DFT results

* Pb3ZnSSe3 (Amm2), at 1.5 GPa: GW (G0W0 from HSE06) calculated energy gap 0.82 eV
* Hf₅TiC₂N₄ (#12): BLYP density of states within about 0.4 eV of the Fermi energy 0.290 states/eV per atom
* BaNa₂GeSSe₃ (#8), +2% biaxial strain in the (001) plane: SevenNet-0 (machine-learned potential) total energy per atom referenced to zero strain 2.543 meV/atom, ⟨σ_∥⟩ (tension positive) 0.689 GPa
* CuRhF₆ (#148): DFT-r2SCAN calculated energy gap 0.23 eV